Q: What does r²SCAN give for SnMnLiS₄ [Imma]?
A: The Neel temperature is 139 K, the mean field temperature is 186 K, the Curie Weiss temperature is 5.9 K, the magnon bandwidth is 36 meV, the fastest magnon speed is 10 km/s and the slowest magnon speed is 6.8 km/s.

Task: estimate the r²SCAN result for Cu₂LaBa₂TlO₇ [Pmm2].
Answer: Neel temperature 181 K, mean field temperature 330 K, Curie Weiss temperature -309 K, magnon bandwidth 417 meV, fastest magnon speed 130 km/s and slowest magnon speed 10 km/s

Q: What does r²SCAN+U+rVV10 give for FeSb₂F₈ [P1̄]?
A: The Neel temperature is 1.7 K, the mean field temperature is 3.2 K, the Curie Weiss temperature is -2.7 K, the magnon bandwidth is 0.54 meV, the fastest magnon speed is 0.38 km/s and the slowest magnon speed is 0.06 km/s.

Experiment gives WFeO4 (P2/c) a Néel temperature of 75.9 K.
Task: estimate the r²SCAN+U result for ferberite (WFeO₄) [P2/c].
Answer: Neel temperature 27 K, mean field temperature 39 K, Curie Weiss temperature -3.1 K, magnon bandwidth 8.4 meV, fastest magnon speed 2.1 km/s and slowest magnon speed 0.69 km/s